Computed values

Q: What does r²SCAN+rVV10 give for a 2-atom Ir nanocluster on Mo(110) with O occupying threefold hollows in a (2×1) superstructure at 50% of a monolayer (lowest form found, including any reaction with the surface) (remark: it reacts with the surface, and a lower structure may well be missing)?
A: The shortest Ir-Ir distance in the cluster is 2.57 Å, the d_min(O_surf) is 2.20 Å, the Q_Bader of the cluster is -1.02 e, the sum of the Hirshfeld spin moments of the cluster atoms is 0.0 μB and the cluster adhesion energy referenced to the unrelaxed gas-phase cluster in its supported shape (positive means bound) is 9.62 eV.

Task: estimate the r²SCAN+rVV10 result for Ir_4 cluster on the clean NiAl(110) surface (lowest heaped or upright form).
Answer: shortest Ir-Ir distance in the cluster 2.45 Å, d_min(Al_surf) 2.39 Å, Q_Bader of the cluster -3.02 e, sum of the Hirshfeld spin moments of the cluster atoms 1.1 μB and cluster adhesion energy referenced to the unrelaxed gas-phase cluster in its supported shape (positive means bound) 11.79 eV

Q: What does r²SCAN+rVV10 give for a 5-atom Ir cluster on α-cristobalite SiO2(101) with 4.9 single silanols per nm² (lowest heaped or upright form) (remark: may include a change of the surface itself)?
A: The shortest Ir-Ir distance in the cluster is 2.38 Å, the d_min(O_surf) is 2.22 Å, the Q_Bader of the cluster is -0.06 e, the sum of the Hirshfeld spin moments of the cluster atoms is 4.7 μB and the cluster adhesion energy referenced to the unrelaxed gas-phase cluster in its supported shape (positive means bound) is 2.25 eV.

Q: What does r²SCAN+rVV10 give for Ir ad-cluster of 3 atoms on Ta(110) (lowest flat-lying form)?
A: The shortest Ir-Ir distance in the cluster is 2.85 Å, the d_min(Ta_surf) is 2.46 Å, the Q_Bader of the cluster is -3.13 e, the sum of the Hirshfeld spin moments of the cluster atoms is 0.0 μB and the cluster adhesion energy referenced to the unrelaxed gas-phase cluster in its supported shape (positive means bound) is 20.23 eV.